DFT results

Mn2 Si1 Sn1 Y1 (space group I4mm, tetragonal), under uniaxial strain of +1% in the [110] direction
functional: PBEsol
lattice parameter a: 3.957 Å
c-axis lattice parameter: 11.15 Å
mass density: 6.574 g/cm^3
mean NN distance: 2.525 Å
minimum first-shell distance around Si: 2.337 Å
longest Si bond length in the first coordination shell: 2.337 Å

Al5 Ir4 (space group P-1, triclinic)
functional: MACE-MPA-0 (machine-learned potential)
B_0: 176 GPa